{"compound": "ordered Mg0.5Hg0.5S(010) surface", "space_group": "Cm", "system": "film thickness 9.4 Å", "method": "WC", "remark": "doubtful: the cell's symmetry or starting geometry may have kept it from a lower structure", "electron affinity [eV]": 3.97}
{"compound": "AuCu7", "space_group": "Fm-3m", "system": "Cu_Au[0], in the copper-rich limit, using a cell of 32 atoms", "method": "HSE", "remark": "doubtful: it includes the strain energy of another functional's geometry", "E_f [eV]": -0.12}
{"compound": "BaPdP", "space_group": "P213", "system": "Pd_P[0], 24-atom host supercell", "method": "HISS", "density of electronic states g(E) within roughly 0.4 eV on either side of the Fermi level [states/eV per atom]": 0.337}
{"compound": "FePt2", "space_group": "I4/mmm", "method": "HSE", "density of electronic states g(E) within roughly 0.2 eV on either side of the Fermi level [states/eV per atom]": 0.404, "degree of spin polarisation around E_F [%]": -36.07, "highest spin magnetic moment among all atomic sites [Bohr magnetons]": 3.535}
{"compound": "HfNb2WN4", "space_group": "P-6m2", "method": "r²SCAN+SOC", "remark": "doubtful: it includes the strain energy of another functional's geometry", "formation energy per atom [eV atom⁻¹]": -1.08}
{"compound": "Zn3Ga2Se6", "space_group": "R3", "system": "In_Zn, sublattice concentration 1/9", "method": "HSE", "calculated widest band gap in the vicinity of the Fermi level [eV]": 1.834, "calculated energy of the lowest unoccupied state relative to the highest occupied state [eV]": 0.000}
{"compound": "MgAg5Ga6", "space_group": "C2/m", "system": "Mg_Ga[0] (site 2 of 2), pure-element reservoirs, 36-atom supercell", "method": "HSE", "remark": "doubtful: it includes the strain energy of another functional's geometry", "E_f [eV]": -0.29}
{"compound": "Hf2TiGeO8", "space_group": "P2/m", "system": "neutral Ti-on-Hf antisite, 24-atom cell", "method": "HSE", "mean radial displacement of the defect's first coordination shell (positive outward) [Å]": -0.085, "largest displacement magnitude among host-lattice atoms [Å]": 0.120}